Y_Ti substitutional defect at the interface between TiSi(001) and Si(111), 0.49×10¹⁴ per cm² / DFT (r2SCAN) (remark: the contact is strongly strained; an idealized interface; this method failed its lab check) / bulk-to-interface segregation energy ΔE<sub>seg</sub> (TiSi bulk reference): -0.72 eV
C_Si at the abrupt SiO<sub>2</sub>/Si(110) interface, 1.59×10¹⁴ per cm² / DFT (r2SCAN) (remark: an idealized interface; this method failed its lab check) / ΔE<sub>seg</sub> (bulk Si → interface): -0.32 eV / dopant-induced potential step at the SiO<sub>2</sub>/Si interface (positive when SiO<sub>2</sub> bands rise relative to Si): 0.03 eV
interfacial fluorine interstitial in the CoSi<sub>2</sub>(001)/Si<sub>0.5</sub>Ge<sub>0.5</sub>(001) contact, 1.62×10¹⁴ per cm² / DFT (r2SCAN) (remark: another sort of site lies lower; the contact is strongly strained; a lone dopant may differ; an idealized interface; this method failed its lab check) / bulk-to-interface segregation energy ΔE<sub>seg</sub> (Si<sub>0.5</sub>Ge<sub>0.5</sub> bulk reference): -1.33 eV / bulk-to-interface segregation energy ΔE<sub>seg</sub> (CoSi<sub>2</sub> bulk reference): -2.40 eV / solute energy within CoSi<sub>2</sub> referenced to that within Si<sub>0.5</sub>Ge<sub>0.5</sub>: 1.07 eV
P substituting for Si at the β-Si<sub>3</sub>N<sub>4</sub>/Si(111) interface, 1.95×10¹⁴ per cm² / hybrid DFT (HSE06) (remark: another sort of site lies lower; a nearly equal site gives another shift; an idealized interface; this method failed its lab check) / ΔE<sub>seg</sub> (bulk Si → interface): -0.25 eV / dopant-induced potential step at the Si<sub>3</sub>N<sub>4</sub>/Si interface (positive when Si<sub>3</sub>N<sub>4</sub> bands rise relative to Si): 0.06 eV
Te in place of As at the interface of Pd(001) on GaAs(001), 0.78×10¹⁴ per cm² / DFT (r2SCAN) (remark: the reference site may not be converged; an idealized interface; this method failed its lab check on Si and Ge) / bulk-to-interface segregation energy ΔE<sub>seg</sub> (GaAs bulk reference): -0.80 eV
Sc substituting for Al, Ga or In at the In<sub>0.5</sub>Al<sub>0.5</sub>As/In<sub>0.5</sub>Ga<sub>0.5</sub>As(001) interface, 1.44×10¹⁴ per cm² / hybrid DFT (HSE06) / bulk-to-interface segregation energy ΔE<sub>seg</sub> (In<sub>0.5</sub>Ga<sub>0.5</sub>As bulk reference): -0.02 eV / bulk-to-interface segregation energy ΔE<sub>seg</sub> (In<sub>0.5</sub>Al<sub>0.5</sub>As bulk reference): -0.02 eV / solute energy within In<sub>0.5</sub>Al<sub>0.5</sub>As referenced to that within In<sub>0.5</sub>Ga<sub>0.5</sub>As: 0.00 eV / change in the band offsets of In<sub>0.5</sub>Al<sub>0.5</sub>As relative to In<sub>0.5</sub>Ga<sub>0.5</sub>As: 0.02 eV
O in place of As or P at the interface of In0.5Ga0.5As on InP(001), 1.43×10¹⁴ per cm² / hybrid DFT (HSE06) / bulk-to-interface segregation energy ΔE<sub>seg</sub> (InP bulk reference): -0.03 eV / bulk-to-interface segregation energy ΔE<sub>seg</sub> (In<sub>0.5</sub>Ga<sub>0.5</sub>As bulk reference): -0.19 eV / solute energy within In<sub>0.5</sub>Ga<sub>0.5</sub>As referenced to that within InP: 0.16 eV
F as an interstitial at the interface of C49-TiSi2(010) on Si0.5Ge0.5(001), 0.81×10¹⁴ per cm² / DFT (r2SCAN) (remark: another sort of site lies lower; an idealized interface; this method failed its lab check) / bulk-to-interface segregation energy ΔE<sub>seg</sub> (Si<sub>0.5</sub>Ge<sub>0.5</sub> bulk reference): -1.84 eV / dopant energy at the interface minus that in bulk C49-TiSi<sub>2</sub>: -3.77 eV / electron Schottky barrier height shift, doped minus undoped: 0.04 eV
Si(001)/SiO<sub>2</sub> interface with roughness and interstitial F, 1.69×10¹⁴ per cm² / DFT (r2SCAN) (remark: another sort of site lies lower; a lone dopant may differ; an idealized interface; this method failed its lab check) / ΔE<sub>seg</sub> (bulk Si → interface): -1.75 eV / dopant-induced potential step at the SiO<sub>2</sub>/Si interface (positive when SiO<sub>2</sub> bands rise relative to Si): -0.23 eV
oxygen substituted for arsenic at the interface of In<sub>0.25</sub>Ga<sub>0.75</sub>As grown on GaAs(001), 1.56×10¹⁴ per cm² / hybrid DFT (HSE06) / bulk-to-interface segregation energy ΔE<sub>seg</sub> (GaAs bulk reference): -0.28 eV / bulk-to-interface segregation energy ΔE<sub>seg</sub> (In<sub>0.25</sub>Ga<sub>0.75</sub>As bulk reference): 0.04 eV / solute energy within In<sub>0.25</sub>Ga<sub>0.75</sub>As referenced to that within GaAs: -0.32 eV
carbon replacing silicon at the interface between CoSi<sub>2</sub>(110) and Si(110), 1.59×10¹⁴ per cm² / hybrid DFT (HSE06) (remark: another sort of site lies lower; the contact is strongly strained; a lone dopant may differ; an idealized interface; the same calculation in r2SCAN failed its lab check) / ΔE<sub>seg</sub> (bulk Si → interface): -0.21 eV / bulk-to-interface segregation energy ΔE<sub>seg</sub> (CoSi<sub>2</sub> bulk reference): -2.23 eV / impurity energy in bulk CoSi<sub>2</sub> relative to bulk silicon: 2.01 eV
Ge in place of In at the interface of TiN(001) on InP(001), 1.43×10¹⁴ per cm² / hybrid DFT (HSE06) (remark: a nearly equal site gives another shift; an idealized interface; the same calculation in r2SCAN failed its lab check on Si and Ge) / bulk-to-interface segregation energy ΔE<sub>seg</sub> (InP bulk reference): -0.47 eV